Computed values

LiZrRhGe [F-43m, cubic]; DFT-PBEsol; Poisson's ratio (Voigt–Reuss–Hill average) 0.294; polycrystalline longitudinal elastic wave velocity vl 5.625 km s⁻¹; transverse sound velocity vt of the polycrystalline aggregate 3.037 km s⁻¹; ΘD (elastic) 411.2 K
Mo2Sn3Pb [Fmm2, orthorhombic]; DFT-PBEsol; lowest ω_opt(Γ) (< 0 if imaginary) 84.57 1/cm
ordered InP0.25Sb0.75 [R3m, rhombohedral], at the lattice parameters of Ga4PSb3; DFT (LDA); average DOS within approximately ±0.2 eV of the Fermi level 0.038 states/eV per atom
Ti2VSi2Ge [Cmmm, orthorhombic]; PBEsol+DMFT; max. long-lived d moment (PM state) 0.260 μB; largest instantaneous d-shell magnetic moment 1.843 μB; quasiparticle mass enhancement factor m*/mb 1.207